First-principles data

## TlSe-type thallium indium diselenide, on the r2SCAN+rVV10 structure
evGW0 results
computed direct band gap: 1.63 eV
measured: smallest direct gap 1.36 eV (TlSe type, single crystal, forbidden direct transition, extrapolated to zero pressure, optical absorption)

## trigonal Bi2Cs3I6Cl3 [P-3m1]
GGA-PBEsol results
volume per atom: 41 Å3/atom

## Ag2PdO2 [Immm]
HSEsol results
computed direct band gap: 2.25 eV

## Mn3Sn [P63/mmc]
LDA results
cell length a: 5.311 Å
unit cell dimension c: 4.184 Å
measured: a = 5.674, c = 4.537 Å (Ni3Sn (D0_19) type, Sn-saturated at 475-635 C, X-ray diffraction)